{"formula": "CuCmS2", "sg": "P21/c", "xc": "r2SCAN meta-GGA", "electron density-of-states effective mass [m0]": 0.73, "300 K effective density of conduction-band states N_C [per cm³]": 1.6e+19, "separation between the lowest conduction band and the next one of the same spin [eV]": 0.40, "hole effective mass [m0]": 0.74, "hole density-of-states effective mass [m0]": 1.0, "N_V (300 K) [per cm³]": 2.6e+19}